DFT results

compound; symmetry; theory; ρ [g/cm3]; energy relative to competing phases [meV atom⁻¹]; cohesion energy [eV/atom]; N(EF) [per eV per atom]
PtBa₃N; P2₁/c, no. 14; r2SCAN+rVV10; 7.09; 56; 4.19; 0.48